First-principles data

Q: What does ωB97M-V//ωB97X-D3(BJ) give for gaseous TaCl4(CO) (name: carbonyltetrachlorotantalum) (remark: not checked against measurements)?
A: The AIE is 7.35 eV.

Task: estimate the ωB97M-V//ωB97X-D3(BJ) result for gaseous ReO2H (name: hydridodioxorhenium) (remark: not checked against measurements; a ground state's spin is unsure).
Answer: AIE 9.49 eV, vertical first electron affinity 2.51 eV and adiabatic electron affinity 2.59 eV